compound; symmetry; case; theory; remark; result
monoclinic HfO2; P21/c; La on Hf's site next to interstitial H, net spin 1 μB at charge -1 and 0 μB at charge -2, in a metastable form at charge -1; DD-r2SCAN; "one charge is never the lowest (negative U); such barriers missed their lab check, and real ones can be far lower"; "classical activation energy for electron capture at charge -1, from the CC diagram 0.38 eV; Marcus electron-capture barrier, q = -1 0.37 eV"
beta-Si3N4; P6_3/m; N_Si, net magnetization 1 μB (q = -2), 0 μB (q = -3); r2SCAN meta-GGA; "the carrier changes its orbital on the way; such barriers missed their lab check, and real ones can be far lower"; "classical activation energy for electron capture at charge -2, from the CC diagram 0.00 eV; Marcus electron-capture barrier, q = -2 0.00 eV; activation barrier for capture of a hole at charge -3, Marcus model 0.36 eV"